compound, space group, case, theory, remark, result
La5As4Bi, I4/mmm, "-3% uniaxial strain along [110], other dimensions held", v2-sregTM, -, density of electronic states g(E) within roughly 0.2 eV on either side of the Fermi level 0.081 states/eV per atom
Mn-Fe-Pd compound Mn2Fe5Pd3, P2/m, -, PBEsol+SOC, doubtful, density of electronic states g(E) within roughly 0.2 eV on either side of the Fermi level 0.952 states/eV per atom; largest atomic spin magnetic moment 2.801 μ_B; maximum absolute m_orb over all atomic sites 0.055 μ_B
Ta-Co compound TaCo3, P63/mmc, -, LDA, -, density of electronic states g(E) within roughly 0.2 eV on either side of the Fermi level 0.933 states/eV per atom
Au-Cd-Sn-Bi compound AuCd2SnBi, P3m1, -, r2SCAN+rVV10, -, density of electronic states g(E) within roughly 0.2 eV on either side of the Fermi level 0.430 states/eV per atom
TiRe2S4Se2, P3m1, at 2 GPa, r2SCAN+rVV10, -, density of electronic states g(E) within roughly 0.2 eV on either side of the Fermi level 0.573 states/eV per atom
Ta6FeAl2, P-62m, -, revTPSS, -, density of electronic states g(E) within roughly 0.2 eV on either side of the Fermi level 0.647 states/eV per atom
molybdenum germanide Mo3Ge, P63/mmc, -, PBEsol, -, density of electronic states g(E) within roughly 0.2 eV on either side of the Fermi level 0.667 states/eV per atom
FeCoPI, -, "sheet, +1% biaxial strain in its plane", rSCAN, -, density of electronic states g(E) within roughly 0.2 eV on either side of the Fermi level 0.605 states/eV per atom
Co2O, P-31m, -, r2SCAN, -, density of electronic states g(E) within roughly 0.2 eV on either side of the Fermi level 0.743 states/eV per atom; spin polarization ratio near the Fermi energy -85.32 %; largest atomic spin magnetic moment 2.157 μ_B
Nb-Ru compound NbRu3, I4/mmm, on the lattice of NbAl3, PBEsol, -, density of electronic states g(E) within roughly 0.2 eV on either side of the Fermi level 1.267 states/eV per atom; avg. Fermi velocity vF 3.755 10⁵ m/s
Ir-Ni compound Ir3Ni2, I4/mmm, on the lattice of Ir3Rh2, PBEsol, -, density of electronic states g(E) within roughly 0.2 eV on either side of the Fermi level 1.621 states/eV per atom
Sn2ZrS3Te3, P3m1, +1.6% uniaxial strain along [11-20], rev-vdW-DF2, -, density of electronic states g(E) within roughly 0.2 eV on either side of the Fermi level 0.332 states/eV per atom; E_strain 1.030 meV atom⁻¹; stress along the uniaxial loading direction (positive for tension) 0.883 GPa